With r²SCAN+rVV10, we obtain for GaAlPoTe4 [I-4] an atomic volume of 32.3 Å^3/atom.
Calculations on V4Ni5Sb5 [I-4] with r²SCAN+rVV10 yield a largest atom-resolved magnetic moment of 1.60 Bohr magnetons, a magnetization of 0.00 T, a modulus of the electron spin polarization P(E_F) of 0.0 % and a lowest energy among non-FM spin configurations, referenced to FM of -8 meV per magnetic atom.